YSc2Hf3C5N (P1) was studied in LDA (remark: doubtful: it includes the strain energy of another functional's geometry), where its alloy formation enthalpy from the C2/m parent compounds YSc2Hf3N6 and YSc2Hf3C6 equals -31.44 meV/atom.
Within TM, YSc2Hf3CN5 (Cm) (remark: doubtful: it includes the strain energy of another functional's geometry) is found to have an alloy formation enthalpy from the C2/m parent compounds YSc2Hf3N6 and YSc2Hf3C6 of -61.79 meV/atom.